Task: estimate the r²SCAN result for KMo2S4 (P-1).
Answer: average volume per atom 21.4 Å^3/atom

Task: estimate the r²SCAN result for Pd2Ga3 (P-3m1).
Answer: average volume per atom 16.2 Å^3/atom

Q: What does r²SCAN give for SrPdAs (P63/mmc)?
A: The average volume per atom is 23.8 Å^3/atom.

Q: What does r²SCAN give for Th3Ir (I-42m)?
A: The average volume per atom is 27.5 Å^3/atom.